When Sc3Ni4Ge2Si2 (Immm) is calculated with r2SCAN, the shear modulus of elasticity is 96 GPa and the Young's modulus is 236 GPa. When TaMoB2 (Amm2) is calculated with the bands' velocities (r2SCAN, with PBEsol's spin-orbit correction), the bare plasma frequency from the r2SCAN functional, after any correction for spin-orbit effects is 5.91 eV. When As2Te2Se (R-3m) is calculated with HSE06, the computed energy gap is 0.75 eV. Measurements on As2Te2Se (amorphous) find an optical gap of 1.2 eV (absorption gap extrapolated to 0 K). We ran r2SCAN+rVV10 on half-Heusler TiPtSn and found that its formation enthalpy is -0.94 eV/atom. When Lu2GeO5 (C2/c) is calculated with r2SCAN, the largest eigenvalue of κ_lat (r2SCAN, phonon BTE, T = 300 K) is 2.82 W/(m K). When Sr-åkermanite (Sr2MgSi2O7) (P-421m) is calculated with phonons at Γ and the response to a field (r2SCAN+rVV10), the zero-frequency dielectric constant ε(0) given to AMSET is 7.6 and the effective phonon energy for polar optical scattering is 50 meV. We ran r2SCAN on HgTi(AsO4)2 (10-1) (C2/m) and found that its surface energy is 0.49 J/m^2. We ran Meep, on r2SCAN on Y2Fe2Si2C (C2/m) and found that its wire-grid polarizer extinction ratio at 248 nm is 31.5 dB and its wire-grid transmittance T at λ = 248 nm is 44 %.